Simulation summary

| Compound | System | Functional | Remark | Result |
|---|---|---|---|---|
| 2H-MoSe2:Sb (P63/mmc, 6.25% Se-site substitution, [Sb] = 2.0×10²¹ cm⁻³) | layered crystal in bulk form, neutral dopant superlattice, r2SCAN+rVV10 cell parameters of the undoped host, SOC excluded | LAK on r2SCAN+rVV10 geometries | not checked against measurements | shift on doping of the lowest level into which the conduction band edge splits (minority spin) 0.047 eV; spectral weight of the lowest level into which the conduction band edge splits (minority spin) 86 %; shift on doping of the second-lowest level into which the conduction band edge splits (minority spin) 0.193 eV; spectral weight of the second-lowest level into which the conduction band edge splits (minority spin) 9 % |
| heavily oxygen-doped 4H-SiC (P6_3mc) with 1.56% silicon-site substitution (7.6×10²⁰ cm⁻³) | neutral charge state, periodic dopant images, hexagonal site coordinated by 4 C, cell held at the pristine r2SCAN lattice, point symmetry m (Cs), SOC neglected | TASK on r2SCAN geometries | not checked against measurements; another form is close in energy, and other methods may prefer it | shift on doping of the lowest level into which the conduction band edge splits (minority spin) -0.002 eV; spectral weight of the lowest level into which the conduction band edge splits (minority spin) 28 %; shift on doping of the second-lowest level into which the conduction band edge splits (minority spin) 0.092 eV; spectral weight of the second-lowest level into which the conduction band edge splits (minority spin) 56 %; shift on doping of the third-lowest level into which the conduction band edge splits (minority spin) 0.405 eV; spectral weight of the third-lowest level into which the conduction band edge splits (minority spin) 7 % |